formula, symmetry, case, method, remark, result
adsorbed Ir monomer on the p(2×2) buckled-dimer phase of clean Si(100), -, with any surface reaction taken into account, rev-vdW-DF2, "the same calculation in r2SCAN+rVV10 missed its lab check; it reacts with the surface, and a lower structure may well be missing", Eb = E_slab + E_atom − E_slab+atom 7.44 eV
gaseous SiF3(hmds), -, name: (bis(trimethylsilyl)amino)trifluorosilane, B2GP-PLYP-D3(BJ)//ωB97X-D3(BJ), not checked against measurements; the ion is at best metastable, first VDE of the corresponding monoanion 2.15 eV
"bare (010) surface of NiSi (space group Pnma, b < a and b < c)", -, "C atom (bonded to 3 H and C; one of 3 alike) of intact adsorbed tBuNH2, adsorbate coverage of 0.89 per nm²", r2SCAN on r2SCAN+rVV10 geometries, "the thin slab distorts; the surface is metastable, as it has a lower form", "ground-state q_Bader(C) 0.03 e; QTAIM charge of C in the presence of the core hole, including the hole's charge -1.11 e; gain in QTAIM electron population of the adsorbate due to the core hole (exaggerates the charge transfer) 0.34; difference between the highest and lowest initial-state C 1s shifts of like atoms 0.24 eV"
amorphous TeO2, -, "reaction Te-O + NH3 → Te-NH2 + H-O of one molecule with one Te-O bond, at one 1.99 Å bond picked as typical, with the attacked Te bonded to 4 O, and the leaving O to 2 Te at an angle of 126° to the bond, with the molecule beside it, before it reacts", r2SCAN+rVV10, a learned potential made the glass, r(Te_attacked–O_leaving) 1.98 Å; r(Te_attacked–N_molecule) 2.33 Å; separation of the migrating hydrogen from the molecule-derived nitrogen 1.02 Å; distance d(O–H) between the leaving and transferred atoms 3.05 Å
"fluorinated rutile TiO2(110), with 5.2 terminal F and 5.2 bridging F per nm²", -, "band of the Ti-F stretch of F bonded to Ti (one mode per cell), 1.1 nm² cell", r2SCAN+rVV10, one of several forms of this termination, mean bond distance of the stretching bonds 1.754 Å; Cartesian spring constant between the bonded atoms along the internuclear axis 23.6 eV/Å²
amorphous In-Ga-Zn oxide (In:Ga:Zn = 2:3:1), -, "In atom (bonded to 4 O; to 5 O without the defect; 3.90 Å from the defect) at an O vacancy (charge 0; the missing O was bonded to 1 In, 1 Ga and 2 Zn; nearest metals Ga at 1.3 Å, Zn at 1.8 Å, Zn at 1.9 Å, In at 2.4 Å and In at 3.3 Å)", LAK on r2SCAN geometries, "such values missed their lab check, which had only other elements; a learned potential made the glass", C_Q (e²qQ/h) of ¹¹⁵In 651 MHz
TaIr, "Pmma, No. 51", -, PBEsol + Boltzmann transport, the same calculation in r2SCAN missed its lab check; the phonons aren't converged; the lattice has imaginary phonons at 295 K in one or more functionals, phonon-limited electrical resistivity along a at 295 K 45.5 uOhm cm; phonon-limited electrical resistivity along b at 295 K 25.2 uOhm cm; ρph along the c axis at 295 K 25.6 uOhm cm; directionally averaged electron-phonon resistivity at 295 K 29.8 uOhm cm
B-Ta2O5, C2/c, Pd on Ta's site, HSE06 hybrid DFT, -, Pd–O nearest-neighbour bond length for charge 0 1.92 Å; displacement of Pd from the lattice site in charge state 0 0.19 Å; Pd–O nearest-neighbour bond length for charge -1 1.93 Å; displacement of Pd from the lattice site in charge state -1 0.18 Å; Pd–O nearest-neighbour bond length for charge -2 1.94 Å; displacement of Pd from the lattice site in charge state -2 0.16 Å
monoclinic HfO2, -, "vacancy–tungsten defect pair (Vac_Hf–W_Hf), charge -3, spin 1/2, about C1 symmetry, nucleus: O with 1 W at 1.85 Å and 1 Hf at 2.01 Å, 1.85 Å from the atom with the most spin", r2SCAN on HSE06 geometries, -, net unpaired spin inside the atomic Voronoi polyhedron 0.082 electrons
InP, "F-43m, No. 216", "In-site Be impurity at the Lomer edge dislocation with P core, Burgers vector 1/2⟨110⟩, line along ⟨110⟩, glide plane (001), core structure: 5/7 ring, one defect per 16.7 Å of line", HSE06 on r2SCAN geometries, "the same calculation in r2SCAN missed its lab check in Si; includes the potential of a charged line, which depends on the cell; the crystal between the cell's cores is strongly sheared", "segregation energy to the dislocation for charge state -1, sign chosen so that positive means attraction 0.94 eV"
amorphous oxide of In and Ga in the atomic ratio 1:5, -, "O atom (neighbours Ga at 1.89 Å (which has 4 O), Ga at 1.92 Å (4 O), Ga at 1.94 Å (4 O)), no defects, quench #4", HSE06 ΔSCF on r2SCAN geometries, not checked against measurements; a learned potential made the glass, XPS chemical shift ΔEb of the O 1s level relative to its mean in the defect-free film 0.98 eV
Hf–O bond cleavage by F⁻ in the hafnium silicate cluster model Hf(OH)3-OSi(OH)3 in aqueous solution, -, "explicit solvation by 3 further H2O, 1 mol dm⁻³ etchant, mechanism in which the metal first coordinates the new ligand", LC-ωPBE-D3(BJ)/SMD//B3LYP-D4, "this method missed its lab check; includes the metal's uptake of water; the metal may hold too few waters; forms with a further bridge, which can be much lower, were left out", Gibbs free energy of the reactant complex relative to the separated reactants at 25 °C -46.2 kJ mol⁻¹; free energy of the Hf–F bond-forming transition state TS1 relative to the isolated reactants at 25 °C -4.6 kJ mol⁻¹
Si-H bond cleavage in SiH(SiH3)(OH)-H (Si cluster model) by aqueous HF, -, "1 M etchant, 3 more waters treated explicitly, associative channel", PBE0-D3(BJ)/SMD//B3LYP-D4, "this method missed its lab check; in ωB97M-V/SMD it lies below a neighboring minimum, so is no barrier from that side", "ΔG‡(TS1) relative to separated reactants (Si–F formation + 2 H transfers, 25 °C) 54.8 kJ mol⁻¹"
w-AlN, -, "silicon–beryllium defect pair (Si_Al–Be_Al), charge +1, spin 1/2, about Cs symmetry, nucleus: N with 4 Al at 1.89 Å, 2.89 Å from the atom with the most spin", r2SCAN on HSE06 geometries, in a test radical the isotropic part was over 25% off the all-electron value, isotropic hyperfine parameter A_iso of ¹⁴N 4.55 MHz; dipolar hyperfine coupling T of ¹⁴N (A∥ = A_iso + 2T) 2.88 MHz
CNH2 on the (111) surface of platinum, -, -, rev-vdW-DF2, -, shortest C–Pt bond length between adsorbate and surface 2.00 Å; internal C-N bond length of the adsorbate 1.34 Å; internal N-H bond length of the adsorbate 1.02 Å
otherwise clean Ge(111)-2x2 adatom structure, -, "reaction Br* + H* → HBr(g) (recombinative desorption) at an adatom and the nearest rest atom (Ge-Br and Sn-H), 1.66 nm² surface cell", r2SCAN+rVV10, -, zero-point correction to the activation barrier -0.08 eV; ΔZPE of reaction (to separated products) -0.04 eV
"rutile SnO2, clean (110) surface", -, "ordered monolayer of the carboxylic acid C7H5F9O2 (R-COOH → RCOO* + H*, R = 1H,1H,2H,2H-perfluorohexyl, H* on a surface anion), 3.11 molecules/nm², 2 per cell", rev-vdW-DF2, this kind of calculation missed its lab check; sensitive to the slab's thickness; such changes were mostly too negative, coating-induced vacuum level shift without band bending -0.17 eV
cubic diamond (C), -, "substitutional vanadium atom, spin-polarized, total moment 1 μB at charge state 0 and 2 μB at charge state -1", HSE06 hybrid DFT, such values missed their lab check, "PL FWHM (0 K, electron capture, initial charge 0) 0.16 eV; full width at half maximum of the emission band at 0 K for hole capture at charge -1 0.15 eV"
a-InGaZnO (In:Ga:Zn = 2:1:2), -, "Zn atom (bonded to 3 O and 1 H; to 4 O without the defect; 1.75 Å from the defect) at an O vacancy holding one H (charge +1; as H on metal; the missing O was bonded to 1 In and 3 Zn; nearest metals Zn at 1.9 Å, Zn at 2.3 Å, Zn at 2.5 Å, In at 2.8 Å and Zn at 3.8 Å)", LAK on r2SCAN geometries, "such values missed their lab check; a learned potential made the glass; the sign means little, as η is near 1", electric quadrupole interaction constant C_Q(⁶⁷Zn) 16.7 MHz
"thermal ALD of TiSi2 on Si-terminated C49-TiSi2(021) (axes a < c < b) from Ti(N(CH3)2)2Cl2, then SiH4", -, "doses: 10 Pa for 2 s then 100 Pa for 10 s, with 5 s purges", a mean-field microkinetic model on rev-vdW-DF2 (worse than guessing on published processes), "this model missed its lab check; growth from the precursor alone may be false; the model has no sink for the precursor's carbon, so any that stays limits growth; some by-products' volatility is assumed; no growth of TiSi2, with solid Si3N4 favoured; that may be false, as this functional puts deposition too far uphill", net growth per cycle (GPC) of Si at 100 °C 0.00 atoms/nm²; net growth per cycle (GPC) of Ti at 100 °C 0.00 atoms/nm²; net growth per cycle (GPC) of Si at 200 °C 0.00 atoms/nm²; net growth per cycle (GPC) of Ti at 200 °C 0.00 atoms/nm²
monoclinic ZrO2, "P21/c, No. 14", "scandium–germanium defect pair (Sc_Zr–Ge_Zr), charge 0, spin 1/2, about C1 symmetry, nucleus: Zr with 7 O at 2.04 to 2.33 Å, 2.17 Å from the atom with the most spin", HSE06 hybrid DFT, "a lower, rearranged state exists", e²qQ/h (⁹¹Zr) -37.0 MHz; asymmetry parameter η 0.48; net unpaired spin inside the atomic Voronoi polyhedron -0.019 electrons; net s-electron spin within the atom's projector augmented-wave sphere -0.003 electrons; atomic p spin population ρp (PAW sphere) -0.001 electrons; Nd↑ − Nd↓ in the atom's PAW sphere -0.014 electrons
the reaction Si3H8* → SiH3SiH2SiH2* + H* on Si-terminated TaSi2(10-12) precovered with 6.5 I per nm², -, 1.53 nm² cell, harmonic transition-state theory on rev-vdW-DF2, "this method missed its lab check on clean surfaces' barriers; the surface itself rearranges; an adsorbed state may be short-lived; it may split as it lands; the search may have missed a lower arrangement of the layer; the barrier may be far too high, as the top wasn't joined to the reactant; no saddle, as the path falls straight to the products; further bonds break past the saddle", log10 of the forward rate constant in s⁻¹ at 200 °C -8.5; log10 of the forward rate constant in s⁻¹ at 300 °C -5.1; log10 of the forward rate constant in s⁻¹ at 400 °C -2.8
RhSi, Pnma, "free-standing 0.77 nm thick (010) film, 5 atomic layers, 300 K, current along [001]", PBEsol on rescaled r2SCAN geometries, not checked against measurements; functionals differ widely on its moments, G_ball/W (ΔEF = -0.2 eV) 2.34 G₀/nm; G_ball/W (ΔEF = -0.1 eV) 2.55 G₀/nm; G_ball/W (ΔEF = +0.1 eV) 3.82 G₀/nm; G_ball/W (ΔEF = +0.2 eV) 3.03 G₀/nm
hydroxylated wurtzite ZnO(0001) (5.6 bridging OH/nm²), -, "Cl atom (bonded to 2 Zn of the surface; accepting an H bond from O) of reacted HCl (split into Cl (on Zn) and H (on O)), adsorbate coverage of 0.92 per nm²", PBEsol ΔSCF on r2SCAN+rVV10 geometries, "its lab check passed, but had no case like this; the slab has an unscreened polarization field; the slab's own field lowers the top's lines by roughly 0.2 eV against the substrate's; other products may be lower", "EB(Cl 2p3/2) (adsorbate-free surface E_vac = 0, calibrated to one experimental line) 201.92 eV"